First-principles data

formula; system; functional; remark; result
isolated system of one neutral sodium atom and one neutral cobalt atom; lowest electronic state found, relative to the separate atoms; scalar-relativistic MP2; not checked against measurements; "interaction energy (1.1 Å apart) 29.72 eV; interaction energy (1.2 Å apart) 18.91 eV; interaction energy (1.3 Å apart) 12.33 eV; interaction energy (1.4 Å apart) 7.855 eV; interaction energy (1.5 Å apart) 5.020 eV; interaction energy (1.6 Å apart) 3.158 eV"
isolated system of one neutral magnesium atom and one neutral argon atom; lowest electronic state found, relative to the separate atoms; scalar-relativistic LDA; not checked against measurements; "interaction energy (2.6 Å apart) 0.304 eV; interaction energy (2.8 Å apart) 0.149 eV; interaction energy (3 Å apart) 0.057 eV; interaction energy (3.25 Å apart) -0.004 eV; interaction energy (3.5 Å apart) -0.030 eV; interaction energy (3.75 Å apart) -0.037 eV"